Calculated properties

The (001) surface of Y2ZrAs3 [I4/mmm] (16.8 Å film) was studied in GGA-PBEsol, where its surface energy per unit area equals 0.79 J m-2. The (110) surface of Mn3Fe4 [C2/m] (3.8 Å film) was studied in MEAM (force field), where its surface energy per unit area equals 1.95 J m-2. Within HSE, the (010) facet of Sc6GeSe2S3 [No. 12] (film thickness 11.2 Å) (remark: doubtful: it includes the strain energy of another functional's geometry) is found to have a surface energy per unit area of 0.88 J m-2. Within GGA-PBEsol, the (110) facet of VRh3Ga2 [No. 123] (film thickness 6.0 Å) is found to have a surface energy per unit area of 2.02 J m-2. The (010) surface of K2CdO2 [Pbcn] (6.1 Å film) was studied in r2SCAN+D3(BJ)-ATM, where its surface energy per unit area equals 0.82 J m-2. The (11-20) facet of SrRhF6 [No. 166] (film thickness 7.2 Å) was studied in r²SCAN, where its surface energy per unit area equals 0.16 J m-2. Within PET-OMat-S (machine-learned potential), the (110) facet of TiMnAl2 [No. 123] (film thickness 7.8 Å) is found to have a surface energy per unit area of 1.65 J m-2. Within r²SCAN, the (001) surface of Au6Ag5In [Immm] (6.1 Å film) is found to have a surface energy per unit area of 1.08 J m-2.